According to transition-state theory on r2SCAN+rVV10 (no better than guessing on published processes), the initial uptake of bis(2,4-dimethylpentadienyl)ruthenium after the inhibitor aniline (100 Pa; a full layer wherever it stays) on bare Ru(0001) surface versus an amorphous Si3N4 surface with 4.3 NH2 per nm² and 4.3 NH per nm² (precursor pressure of 10 Pa) (remark: this method missed its lab check on sticking probabilities; first steps on ideal surfaces, not a film's selectivity; one patch of a glass that a learned potential made; the slab has a lower form; this approach missed its lab check on selectivity; uptake on Ru(0001) may be too high) has a log10 of the uptake rate on Ru(0001) over that on Si3N4 (150 °C) of 10.0, a log10 of the uptake rate on Ru(0001) over that on Si3N4 (250 °C) of 6.4 and a log10 of the uptake rate on Ru(0001) over that on Si3N4 (350 °C) of 4.3. At the transition-state theory on HSE06-D3(BJ)//r2SCAN+rVV10 level, tricarbonyl(trimethylenemethane)ruthenium adsorbed on a full inhibitor layer of 1,2,4-triazole (bound by triazole + OH* → C2H2N3* + H2O; 3.4 per nm²), less one molecule per cell, on a-SiO2 slab with 4.1 surface OH per nm² (cell footprint 1.45 nm², gas pressure set to 10 Pa) (remark: not checked against measurements; one patch of a glass that a learned potential made; the slab has a lower form; with estimated vibrations) shows a log10 of the equilibrium fractional coverage by the intact molecule, ignoring reactions (250 °C) of -7.8. At the rev-vdW-DF2//r2SCAN+rVV10 level, the reaction HfCl4 → HfCl3* + Cl* at a full inhibitor layer of 3-hexyne (bound by hexyne → C6H9* + H*; 2.6 per nm²), less one molecule per cell, on bare (001) face of TiSi2 in the C54 structure (Strukturbericht notation) (cell footprint 1.57 nm²) (remark: not checked against measurements; the slab has a lower form) shows a reaction energy (from the separated reactants to the adsorbed products) of -2.60 eV. At the transition-state theory on ωB97M-V//r2SCAN+rVV10 level, the reaction O-H* + MoO2(acac)2 → O-MoO(OH)(acac)2* (MoO2(acac)2 = bis(acetylacetonato)dioxomolybdenum) on β-Si3N4(0001) surface with OH and NH densities of 6.0 and 6.0 nm⁻², respectively (cell footprint 1.50 nm², gas pressure set to 10 Pa) (remark: r2SCAN+rVV10 missed its lab check on sticking probabilities; a higher saddle may lie on the way; an unconfirmed saddle; from a constrained structure, not a true saddle; the product can fall back, so it assumes a further step that takes 1 s; the slab has a lower form; with estimated vibrations) shows a log10 of the net rate per site in s⁻¹, ignoring competing reactions (150 °C) of -9.6, a log10 of the net rate per site in s⁻¹, ignoring competing reactions (250 °C) of -10.6, a log10 of the net rate per site in s⁻¹, ignoring competing reactions (350 °C) of -11.5 and a log10 of the net rate per site in s⁻¹, ignoring competing reactions (450 °C) of -12.2. According to rev-vdW-DF2//r2SCAN+rVV10, the reaction GeCl2(g) + H* → GeHCl2* (insertion in a surface bond) at a surface Si atom on hydrogen-terminated Si(001)-2×1 surface (calculated in a cell of 2.36 square nanometers) (remark: not checked against measurements) has an adsorption energy before reaction (negative if bound) of -0.57 eV and a reaction energy (from the separated reactants to the product) of -0.76 eV. At the r2SCAN-D4//ωB97X-D3(BJ) level, dissociative ionization of gaseous SbF2Br into SbF2 + Br⁺ + 2 e⁻ by electron impact (remark: not checked against measurements) shows a thermochemical threshold energy at 0 K of 14.93 eV. At the DFT-r2SCAN level, a Ga atom (with a share of the trapped electrons; neighbours O at 1.89, 1.90 and 1.92 Å; nearest metal Ga at 2.50 Å; 1.72 Å from the defect) at an O vacancy (charge 0; the missing O was bonded to 3 Ga; nearest metals Ga at 1.5 Å, Ga at 1.7 Å, Ga at 2.5 Å, In at 3.0 Å and Ga at 3.3 Å) in amorphous In-Ga-O with In:Ga = 1:1 (remark: a learned potential made the glass) shows a gain of s electrons in the atom's sphere (relative to the same atom without the defect) of 0.08. According to ωB97M-V//PBE0-D3(BJ), gaseous Mo(PF3)5 has a ground-state spin multiplicity of 1. According to HSE06-D3(BJ)//r2SCAN+rVV10, the reaction ZrCl4* → Zr vacancy + ZrCl4(g) at a top Zr atom (originally bonded to 6 F) on β-ZrF4(-111) (1.80 nm² cell) (remark: not checked against measurements; a state may be metastable) has a desorption energy of the etch product of 1.35 eV. According to LAK on r2SCAN geometries, an O atom (bonded to 2 In, 1 Ga and 1 Zn at 2.08 to 2.14 Å) in amorphous InGaZnO_x (In/Ga/Zn molar ratio 5/1/6) (quenched sample no. 4, free of defects) (remark: such values missed their lab check; a learned potential made the glass) has a quadrupole coupling C_Q of ¹⁷O of -2.42 MHz. According to DFT-r2SCAN, a substitutional As impurity at the Hf site in m-HfO2 (total magnetic moment 1 μB for q = 0 and 0 μB for q = -1) (remark: one charge is never the lowest (negative U); such barriers missed their lab check, and real ones can be far lower) has a classical capture barrier from the configuration-coordinate curves (electron capture at charge 0) of 1.06 eV and a Marcus capture barrier (electron capture at charge 0) of 1.49 eV. According to HSE06 on r2SCAN geometries, an O atom (bonded to 1 In, 1 Ga and 2 Zn; 3.28 Å from the defect) at interstitial H (charge -1; as a hydroxyl; nearest metals Zn at 2.5 Å, Zn at 2.5 Å, In at 2.6 Å, Ga at 2.7 Å and Ga at 2.9 Å) in low-density a-InGaZnO4 (ρ = 5.53 g/cm³) (remark: such values missed their lab check; a learned potential made the glass; metals trap two of the electrons, and in HSE06 such forms are almost never as stable as charge +1) has a quadrupole coupling C_Q of ¹⁷O of -3.53 MHz. At the r2SCAN+rVV10//rev-vdW-DF2 level, the reaction SiO* → O* + Si* on Al/Rh-terminated RhAl(110) (remark: not checked against measurements) shows a reaction energy (each species adsorbed separately) of 0.42 eV. According to LAK + a wind-force scattering model, the migration of a lattice Nb atom into a neighboring V_Nb site in hexagonal NbSi2 (P6222, hexagonal) (hop length 3.25 Å, hop vector (0.5, 0, -0.33) in units of the lattice vectors a, b, c) (remark: the same calculation in r2SCAN missed its lab check; its sign is often wrong in transition metals) has an electron-wind coefficient K, the wind's effective charge times the resistivity (negative if pushed along the electron flow) (current along the jump) of -369 μΩ cm. At the transition-state theory on HSE06-D3(BJ)//r2SCAN+rVV10 level, the reaction Ge2H6(g) → Ge2H5* + H* (dissociative adsorption) at neighbouring atoms of two dimers in one row (bare Ge and bare Ge) on clean Ge(001)-(2×1) (cell cross-section 2.56 nm² parallel to the surface) (remark: r2SCAN+rVV10 missed its lab check on barriers) shows a log10 of the rate of crossing the barrier in s⁻¹ (from the gas at 1 Torr, per free site, 300 °C) of 2.3, a log10 of the rate of crossing the barrier in s⁻¹ (from the gas at 1 Torr, per free site, 400 °C) of 2.0, a log10 of the rate of crossing the barrier in s⁻¹ (from the gas at 1 Torr, per free site, 500 °C) of 1.9, a log10 of the rate constant of crossing the barrier in s⁻¹ (from the adsorbed state, 300 °C) of 6.6, a log10 of the rate constant of crossing the barrier in s⁻¹ (from the adsorbed state, 400 °C) of 7.4 and a log10 of the rate constant of crossing the barrier in s⁻¹ (from the adsorbed state, 500 °C) of 7.9. According to r2SCAN+rVV10//rev-vdW-DF2, rutile-type RhO2 (remark: not checked against measurements; open d shells are described poorly without a U) has a harmonic enthalpy of formation at 298 K (from solid Rh and O2 gas at 1 bar) of -0.993 eV/atom. According to HSE06 on r2SCAN+rVV10 geometries, zinc blende GaN doped with Zr on 12.5% of cation sites, charge-compensated by cation vacancies on 4.17% of cation sites (fully relaxed, single Ga40Zr6N48 SQS) (remark: not checked against measurements) has a highest filled level relative to the wurtzite phase's (aligned at the anions) of 0.07 eV and a lowest empty level relative to the wurtzite phase's (aligned at the anions) of -0.20 eV. At the rev-vdW-DF2 level, SiCl2OC(CH3)(CHC(CH3)(O)) adsorbed on the silicon-terminated (011) surface of IrSi (indexed with b < a < c) (remark: some starts fell apart, so it may be short-lived) shows a net Bader charge on the adsorbate of -1.16 e, a work function change on adsorption (one adsorbate per 1.57 nm²) of -0.01 eV and a highest harmonic wavenumber of the adsorbate of 3067 cm-1. According to transition-state theory on r2SCAN+rVV10, the reaction MoCl5 → MoCl4* + Cl* at a full inhibitor layer of trimethylamine (bound by NMe3 → C3H8N* + ½ H2; 3.4 per nm²) on bare W(110) (1.48 nm² cell, gas at 10 Pa) (remark: not checked against measurements; the product can fall back, so it assumes a further step that takes 1 s; with estimated vibrations) has a log10 of the net rate per site in s⁻¹, ignoring competing reactions (250 °C) of -1.5, a log10 of the net rate per site in s⁻¹, ignoring competing reactions (400 °C) of -1.0 and a log10 of the net rate per site in s⁻¹, ignoring competing reactions (550 °C) of -0.6. According to RPBE//rev-vdW-DF2, the reaction SiH2OC(CH3)(CHC(CH3)(O))* → acac* + SiH2* on Sc/Si-terminated ScSi(010) (axes c < a < b) (acac: acetylacetonate) (remark: the program warned about an electronic state) has an activation barrier from the adsorbed reactant of 0.33 eV. At the DFT (LDA) level, wurtzite AlN with Zn on 8.33% of the cation sites and Ti on 8.33% of the cation sites ((0001) film at +2% biaxial strain, one quasi-random Al40Zn4Ti4N48 cell, single domain) (remark: not checked against measurements) shows an elastic constant C11 of 336 GPa, an elastic constant C12 of 125 GPa, an elastic constant C13 of 119 GPa, an elastic constant C33 of 256 GPa and an elastic constant C44 of 112 GPa. According to DFT-PBEsol, a single In adatom on TiN(111) with 1 ML of O occupying the sites of the next N layer (prior to any reaction with the substrate) (remark: the same calculation in r2SCAN+rVV10 missed its lab check; an idealized termination) has a binding energy against the free atom (positive if bound) of 2.73 eV. At the ωB97M-V//ωB97X-D3(BJ) level, the reaction CrO2(OH)2⁺(g) → CrO2(OH)(g) + OH⁺(g) (remark: not checked against measurements; unsure, as CCSD(T) disagrees; the double hybrid and the other functionals disagree) shows a dissociation energy at 0 K of 5.06 eV. According to HSE06 ΔSCF, the mean line of the regular Si atoms inside the amorphous SiO2 on the channel's upper face in a stack of HfO2 on SiO2/Si(001) (remark: one small model of the interface; includes this model's interface dipole) has a core-level Si 2p binding energy (from the valence band maximum of Si, calibrated to one measured line) of 102.87 eV.